Calculated properties

With DFT-r2SCAN, we obtain for MoCo3Al2 (space group P4/mmm) a states at the Fermi level per eV per atom of its element (Mo 4d) of 0.62, a states at the Fermi level per eV per atom of its element (Co 3d) of 0.37 and a states at the Fermi level per eV per atom of its element (Al 3p) of 0.092.
Calculations on Ba8IrO2 (space group #12) with r²SCAN+rVV10 yield a states at the Fermi level per eV per atom of its element (Ba 5d) of 0.51, a states at the Fermi level per eV per atom of its element (Ir 5d) of 0.069 and a states at the Fermi level per eV per atom of its element (O 2p) of 0.059.
With DFT-r2SCAN, we obtain for Mg3Zr2Ga3 (space group #47) a states at the Fermi level per eV per atom of its element (Zr 4d) of 0.87, a states at the Fermi level per eV per atom of its element (Ga 4s) of 0.015 and a states at the Fermi level per eV per atom of its element (Ga 4p) of 0.19.
With DFT-r2SCAN, we obtain for HoNiAl (space group P-62m) a states at the Fermi level per eV per atom of its element (Ho 5d) of 0.84, a states at the Fermi level per eV per atom of its element (Ni 3d) of 0.50 and a states at the Fermi level per eV per atom of its element (Al 3p) of 0.66.
Calculations on Sc3Ir4P4 (space group Immm) with DFT-r2SCAN yield a states at the Fermi level per eV per atom of its element (Sc 3d) of 0.37, a states at the Fermi level per eV per atom of its element (Ir 5d) of 0.37 and a states at the Fermi level per eV per atom of its element (P 3p) of 0.17.
Calculations on SrPdAuAl2 (space group #129) with DFT-r2SCAN yield a states at the Fermi level per eV per atom of its element (Sr 4d) of 0.63, a states at the Fermi level per eV per atom of its element (Pd 4d) of 0.20, a states at the Fermi level per eV per atom of its element (Au 5d) of 0.094 and a states at the Fermi level per eV per atom of its element (Al 3p) of 0.65.
Calculations on Pt8In2As (space group P4/mmm) with DFT-r2SCAN yield a states at the Fermi level per eV per atom of its element (Pt 5d) of 0.58, a states at the Fermi level per eV per atom of its element (In 5s) of 0.11, a states at the Fermi level per eV per atom of its element (In 5p) of 0.073, a states at the Fermi level per eV per atom of its element (As 4s) of 0.009 and a states at the Fermi level per eV per atom of its element (As 4p) of 0.17.
Calculations on PdAl3 (space group #62) with DFT-r2SCAN yield a states at the Fermi level per eV per atom of its element (Pd 4d) of 0.099 and a states at the Fermi level per eV per atom of its element (Al 3p) of 0.21.
With DFT-r2SCAN, we obtain for Cu6ZnAl2 (space group #15) a states at the Fermi level per eV per atom of its element (Cu 3d) of 0.065, a states at the Fermi level per eV per atom of its element (Zn 3d) of 0.007 and a states at the Fermi level per eV per atom of its element (Al 3p) of 0.30.
With DFT-r2SCAN, we obtain for Y4ZrCo5 (space group P4/mmm) a states at the Fermi level per eV per atom of its element (Y 4d) of 0.39, a states at the Fermi level per eV per atom of its element (Zr 4d) of 0.40 and a states at the Fermi level per eV per atom of its element (Co 3d) of 0.21.
Calculations on MnRh6Ga5 (space group Cmmm) with DFT-r2SCAN yield a states at the Fermi level per eV per atom of its element (Mn 3d) of 0.14, a states at the Fermi level per eV per atom of its element (Rh 4d) of 0.22, a states at the Fermi level per eV per atom of its element (Ga 4s) of 0.010 and a states at the Fermi level per eV per atom of its element (Ga 4p) of 0.096.
With r²SCAN+rVV10, we obtain for ZrNbSe4 (space group P2/m) a states at the Fermi level per eV per atom of its element (Zr 4d) of 0.45, a states at the Fermi level per eV per atom of its element (Nb 4d) of 1.25 and a states at the Fermi level per eV per atom of its element (Se 4p) of 0.16.
With DFT-r2SCAN, we obtain for BaPdO2 (space group #123) a states at the Fermi level per eV per atom of its element (Ba 5d) of 0.029, a states at the Fermi level per eV per atom of its element (Pd 4d) of 0.69 and a states at the Fermi level per eV per atom of its element (O 2p) of 0.37.
With DFT-r2SCAN, we obtain for Ba5Mg4Zn (space group #123) a states at the Fermi level per eV per atom of its element (Ba 5d) of 1.00 and a states at the Fermi level per eV per atom of its element (Zn 3d) of 0.005.
With DFT-r2SCAN, we obtain for Ca4AuZn3 (space group #25) a states at the Fermi level per eV per atom of its element (Ca 3d) of 0.65, a states at the Fermi level per eV per atom of its element (Au 5d) of 0.042 and a states at the Fermi level per eV per atom of its element (Zn 3d) of 0.006.
With DFT-r2SCAN, we obtain for RhInGa3 (space group #1) a states at the Fermi level per eV per atom of its element (Rh 4d) of 0.32, a states at the Fermi level per eV per atom of its element (In 5s) of 0.046, a states at the Fermi level per eV per atom of its element (In 5p) of 0.25, a states at the Fermi level per eV per atom of its element (Ga 4s) of 0.041 and a states at the Fermi level per eV per atom of its element (Ga 4p) of 0.24.
With DFT-r2SCAN, we obtain for Rh2SnP (space group P21/c) a states at the Fermi level per eV per atom of its element (Rh 4d) of 0.23, a states at the Fermi level per eV per atom of its element (Sn 5s) of 0.024, a states at the Fermi level per eV per atom of its element (Sn 5p) of 0.074 and a states at the Fermi level per eV per atom of its element (P 3p) of 0.11.
Calculations on YCmO4 (space group #166) with DFT-r2SCAN yield a states at the Fermi level per eV per atom of its element (Y 4d) of 0.078, a states at the Fermi level per eV per atom of its element (Cm 6d) of 0.029, a states at the Fermi level per eV per atom of its element (Cm 5f) of 1.13 and a states at the Fermi level per eV per atom of its element (O 2p) of 0.66.
With DFT-r2SCAN, we obtain for SrRu3O12 (space group #161) a states at the Fermi level per eV per atom of its element (Sr 4d) of 0.10, a states at the Fermi level per eV per atom of its element (Ru 4d) of 1.23 and a states at the Fermi level per eV per atom of its element (O 2p) of 0.50.
With r²SCAN+rVV10, we obtain for Y6AlBi2 (space group P-62m) a states at the Fermi level per eV per atom of its element (Y 4d) of 0.84, a states at the Fermi level per eV per atom of its element (Al 3p) of 0.21, a states at the Fermi level per eV per atom of its element (Bi 6s) of 0.005 and a states at the Fermi level per eV per atom of its element (Bi 6p) of 0.067.
With r²SCAN+rVV10, we obtain for Cu3Pt3Te8 (space group #166) a states at the Fermi level per eV per atom of its element (Cu 3d) of 0.32, a states at the Fermi level per eV per atom of its element (Pt 5d) of 0.32, a states at the Fermi level per eV per atom of its element (Te 5s) of 0.033 and a states at the Fermi level per eV per atom of its element (Te 5p) of 0.59.
Calculations on Cr4Mn5 (space group #139) with DFT-r2SCAN yield a states at the Fermi level per eV per atom of its element (Cr 3d) of 0.39 and a states at the Fermi level per eV per atom of its element (Mn 3d) of 0.59.
With DFT-r2SCAN, we obtain for Y3CuGe3 (space group #12) a states at the Fermi level per eV per atom of its element (Y 4d) of 0.53, a states at the Fermi level per eV per atom of its element (Cu 3d) of 0.078, a states at the Fermi level per eV per atom of its element (Ge 4s) of 0.012 and a states at the Fermi level per eV per atom of its element (Ge 4p) of 0.16.
With DFT-r2SCAN, we obtain for LiEuH3 (space group Pm-3m) a states at the Fermi level per eV per atom of its element (Eu 5d) of 0.056, a states at the Fermi level per eV per atom of its element (Eu 4f) of 0.14 and a states at the Fermi level per eV per atom of its element (H 1s) of 0.006.
With r²SCAN+rVV10, we obtain for Ba2Sr3Sb3 (space group P63/mcm) a states at the Fermi level per eV per atom of its element (Ba 5d) of 0.11, a states at the Fermi level per eV per atom of its element (Sr 4d) of 0.18, a states at the Fermi level per eV per atom of its element (Sb 5s) of 0.004 and a states at the Fermi level per eV per atom of its element (Sb 5p) of 0.025.
With DFT-r2SCAN, we obtain for SrLaPd2As2 (space group #164) a states at the Fermi level per eV per atom of its element (Sr 4d) of 0.11, a states at the Fermi level per eV per atom of its element (La 5d) of 0.21, a states at the Fermi level per eV per atom of its element (La 4f) of 0.043, a states at the Fermi level per eV per atom of its element (Pd 4d) of 0.21, a states at the Fermi level per eV per atom of its element (As 4s) of 0.011 and a states at the Fermi level per eV per atom of its element (As 4p) of 0.28.
Calculations on YMg14Ga (space group #187) with DFT-r2SCAN yield a states at the Fermi level per eV per atom of its element (Y 4d) of 2.08, a states at the Fermi level per eV per atom of its element (Ga 4s) of 0.071 and a states at the Fermi level per eV per atom of its element (Ga 4p) of 0.72.
With DFT-r2SCAN, we obtain for BaPdZn2 (space group #160) a states at the Fermi level per eV per atom of its element (Ba 5d) of 0.84, a states at the Fermi level per eV per atom of its element (Pd 4d) of 0.17 and a states at the Fermi level per eV per atom of its element (Zn 3d) of 0.008.
With DFT-r2SCAN, we obtain for NbVGeC (space group #164) a states at the Fermi level per eV per atom of its element (Nb 4d) of 0.57, a states at the Fermi level per eV per atom of its element (V 3d) of 1.05, a states at the Fermi level per eV per atom of its element (Ge 4s) of 0.039, a states at the Fermi level per eV per atom of its element (Ge 4p) of 0.22 and a states at the Fermi level per eV per atom of its element (C 2p) of 0.088.
Calculations on BaAu5In (space group #166) with DFT-r2SCAN yield a states at the Fermi level per eV per atom of its element (Ba 5d) of 0.27, a states at the Fermi level per eV per atom of its element (Au 5d) of 0.078, a states at the Fermi level per eV per atom of its element (In 5s) of 0.030 and a states at the Fermi level per eV per atom of its element (In 5p) of 0.70.
With DFT-r2SCAN, we obtain for CaNiAl4 (space group Cmcm) a states at the Fermi level per eV per atom of its element (Ca 3d) of 0.28, a states at the Fermi level per eV per atom of its element (Ni 3d) of 0.25 and a states at the Fermi level per eV per atom of its element (Al 3p) of 0.25.
With DFT-r2SCAN, we obtain for YMn12C6 (space group R-3m) a states at the Fermi level per eV per atom of its element (Y 4d) of 0.29, a states at the Fermi level per eV per atom of its element (Mn 3d) of 0.51 and a states at the Fermi level per eV per atom of its element (C 2p) of 0.084.